Ta2CoSi2 (space group Immm, #71), element: Ta / DFT-PBE / electric field gradient Vzz at the Ta site 8.49 10²¹ V/m² / asymmetry parameter of the electric field gradient at the tantalum site 0.66 / ¹⁸¹Ta quadrupole coupling constant 650.80 MHz / highest ¹⁸¹Ta NQR frequency 133 MHz